At the DFT-r2SCAN level, amorphous Mo58N24Si12B6 (remark: a learned potential made the glass; this method failed its lab check) shows a total thermal conductivity κ_tot at 100 K of 1.69 W/m·K, a total thermal conductivity κ_tot at 150 K of 2.40 W/m·K, a total thermal conductivity κ_tot at 200 K of 3.07 W/m·K, a total thermal conductivity κ_tot at 250 K of 3.73 W/m·K, a total thermal conductivity κ_tot at 400 K of 5.75 W/m·K and a total thermal conductivity κ_tot at 500 K of 7.13 W/m·K.
According to DFT-r2SCAN, melt-quenched amorphous PdCuNiP (atomic ratio Pd:Cu:Ni:P = 40:20:20:20) (remark: a learned potential made the glass; this method failed its lab check) has a total thermal conductivity κ_tot at 600 K of 10.6 W/m·K.